Calculated properties

Crystal & Case & Theory & Remark & Change in defect formation energy at +2% biaxial strain in the (001) plane, most favorable orientation, charge state 0 [meV] \\
\hline
diamond cubic Si & substitutional sulfur complexed with substitutional selenium, most stable geometry for each charge state & HSE & a charge isn't stable at this strain & -194 \\